Computed values

| Formula | Symmetry | Method | Net moment [μB per atom] |
|---|---|---|---|
| tetragonal InBa2O3Cl | P4/nmm, tetragonal | r2SCAN+rVV10 | 0.00 |